Calculations on a Si–C defect pair (SiGa–CO) in beta-Ga2O3 (charge 0, spin 1/2, on the Ga site with 4 O at a mean 1.84 Å and the O site with 3 Ga at a mean 1.87 Å, about C1 symmetry, nucleus: Si with 3 O at 1.67 to 1.68 Å and 1 C at 1.77 Å, part of the defect, 1.77 Å from the atom with the most spin) with DFT-HSE06 (remark: the isotropic part lacks core polarization) yield an isotropic ²⁹Si hyperfine coupling a of 46.7 MHz and an axial ²⁹Si hyperfine coupling b (A∥ = a + 2b) of -2.37 MHz.
Calculations on the reaction SiH4(g) → SiH3* + H* (dissociative adsorption; SiH3 goes to the As atom and H to the In atom) at two bonded surface atoms (bare In and bare As) on clean InAs(110) (1.57 nm² cell) with transition-state theory on r²SCAN+rVV10 (remark: this method missed its lab check on barriers) yield a log10 of the rate of crossing the barrier in s⁻¹ (from the gas at 1 Torr, per free site, 400 °C) of -4.4, a log10 of the rate of crossing the barrier in s⁻¹ (from the gas at 1 Torr, per free site, 550 °C) of -3.1, a log10 of the rate of crossing the barrier in s⁻¹ (from the gas at 1 Torr, per free site, 700 °C) of -2.1, a log10 of the rate constant of crossing the barrier in s⁻¹ (from the adsorbed state, 400 °C) of 2.7, a log10 of the rate constant of crossing the barrier in s⁻¹ (from the adsorbed state, 550 °C) of 4.3 and a log10 of the rate constant of crossing the barrier in s⁻¹ (from the adsorbed state, 700 °C) of 5.5.
Calculations on a Co–In defect pair (Co_i–In_Si) in c-Si (charge 0, spin 1, about C3v symmetry, nucleus: Si with 4 Si at 2.35 to 2.36 Å, 4.51 Å from the atom with the most spin, mean of 3 alike) with DD-PBE0 on HSE06 geometries (remark: the isotropic part lacks core polarization) yield an isotropic ²⁹Si hyperfine coupling a of -3.08 MHz and an axial ²⁹Si hyperfine coupling b (A∥ = a + 2b) of -0.52 MHz.
Calculations on Mn on La's site in hexagonal La2O3 in P-3m1 (charge +1, spin 3/2, about Cs symmetry, nucleus: O with 1 Mn at 1.83 Å and 3 La at 2.54 to 2.61 Å, 1.83 Å from the atom with the most spin) with DFT-HSE06 (remark: this charge is never the stable one) yield a principal ¹⁷O hyperfine value (smallest in size) of -2.95 MHz, a principal ¹⁷O hyperfine value (middle in size) of -11.1 MHz, a principal ¹⁷O hyperfine value (largest in size) of -18.0 MHz and a core-polarization part of the isotropic ¹⁷O hyperfine coupling of 2.41 MHz.